Calculated properties

[PBEsol] Si: silicon with 1 F and 1 Sn added, and 3 Si removed, in charge state −1, structure b63c07: E − E_start = -0.99 eV
[PBEsol] HfO2: polar orthorhombic HfO2 with 1 N, 1 Zr and 3 H added, and 1 Hf and 1 O removed, in charge state +2, structure d9c006: E − E_start = -0.05 eV
[PBEsol] ZrO2: monoclinic ZrO2 with 1 C added and 3 O removed, in charge state −1, structure ccbadf: E − E_start = -0.32 eV